Calculated properties

## low-density amorphous structure of InGaZnO₄ at 5.53 grams per cubic centimetre, O atom (bonded to 2 Ga and 1 Zn; 3.46 Å from the defect) at interstitial H (charge +1; as a hydroxyl; nearest metals Zn at 2.4 Å, Ga at 2.6 Å, Ga at 2.6 Å, In at 3.1 Å and Zn at 3.2 Å)
HSE06 on r2SCAN geometries results
remark: such values missed their lab check; a learned potential made the glass
¹⁷O QCC (C_Q): -5.50 MHz